DFT results

According to r²SCAN, Mg2STe (space group Pmc2_1, #26) has a volume of 27.6 Å³/atom. At the r²SCAN level, Nb6C3N (space group R3, #146) shows a volume of 12.9 Å³/atom. At the GGA-PBEsol level, Pb2ZnMg3S4Se2 (space group P1, #1) ((001) in-plane biaxial strain of -0.75%) shows a volume of 25.8 Å³/atom. At the SG4 level, YBO2Se (space group Cmc21) (+2.4% uniaxial strain along [010]) shows a volume of 19.4 Å³/atom.